Cd4Hg6TeS3Se6 [Pm] | Stillinger-Weber (force field) | shear modulus (VRH average) 24.10 GPa | polycrystalline Young's modulus (Hill) 62.97 GPa | Poisson's ratio (Voigt–Reuss–Hill average) 0.306 | polycrystalline longitudinal sound velocity 3.492 km/s | polycrystalline transverse sound velocity 1.845 km/s | Debye temperature from elastic wave velocities 203.3 K
YRu2GaC [Cmcm] | HSE06 | density of states within about 0.2 eV of the Fermi energy 0.605 states/eV per atom
CuNCO [Cm], +3.6% [010] uniaxial strain, lateral dimensions fixed | r2SCANh | theoretical VBM–CBM gap 3.41 eV
TaSiC2 [P3m1], +1.6% equibiaxial strain in (0001), other strain components zero | PET-MAD-S 1.6 (machine-learned potential) | strain energy 8.393 meV atom⁻¹ | average in-plane stress (tensile positive) 6.660 GPa